First-principles data

At the HSE06 on r2SCAN+rVV10 geometries level, a free-standing (001) film of 6 cation layers cut from monoclinic (P21/c) HfO2 (with 1 HF taken up on each face per 26 Å² cell) (remark: not checked against measurements) shows a surface energy per unit area (mean of both faces, relative to the crystal and free HF at 0 K) of 0.17 J/m², a total energy referenced to the bulk monoclinic (P21/c) crystal and isolated HF molecules at T = 0 K of 47.9 meV per cation and a binding energy per adsorbed HF relative to the pristine film (negative for favorable binding) of -2.365 eV. According to LDA on r2SCAN+rVV10 geometries, a slab model of the antipolar orthorhombic Pbca Hf0.5Zr0.5O2 (001) surface (free-standing, 6 cation layers) (indexing basis (a, b, c) = (10.0, 5.2, 5.1) Å, interleaved Hf and Zr planes, ε∥ = +1.5% (biaxial), both faces bare) (remark: not checked against measurements) has a surface energy per unit area (mean of both faces, relative to the equally strained crystal) of 1.94 J/m², an energy above the unstrained bulk P21/c phase of 619.9 meV per cation, an E_rel of the parent bulk at equal strain (ref. unstrained bulk m-phase, P21/c) of 73.0 meV per cation and an absolute difference in E_vac between the top and bottom surfaces of 0.01 eV. According to r2SCAN+rVV10, a free-standing (101) film of 8 cation layers cut from polar orthorhombic (Pca21) ZrO2 (polar axis c, at +1.5% biaxial strain, with 1 × (OH⁻ added on the positive face and H⁺ added on the negative face) per 38 Å² cell) (remark: not checked against measurements) has a surface energy per unit area (mean of both faces, relative to the equally strained crystal and free H2O at 0 K) of 1.42 J/m², an energy relative to the bulk monoclinic (P21/c) phase without strain and free H2O at 0 K of 475.7 meV per cation, an E_rel of the parent bulk at equal strain (ref. unstrained bulk m-phase, P21/c) of 51.6 meV per cation and a H2O uptake energy of the bare film, normalised to the number of charge pairs placed on its faces (negative if favourable) of -3.123 eV.